{"compound": "C16H22O10Pb2", "space_group": "P-1, triclinic", "method": "r²SCAN+rVV10", "mean atoms-in-molecules (AIM) charge on Pb [e]": 1.48, "mean atoms-in-molecules (AIM) charge on H [e]": 0.10, "mean atoms-in-molecules (AIM) charge on C [e]": 0.46, "mean atoms-in-molecules (AIM) charge on O [e]": -1.26}
{"compound": "Ni6GeTe2", "space_group": "I4mm", "method": "r²SCAN", "mean atoms-in-molecules (AIM) charge on Ni [e]": 0.00, "mean atoms-in-molecules (AIM) charge on Ge [e]": 0.18, "mean atoms-in-molecules (AIM) charge on Te [e]": -0.07}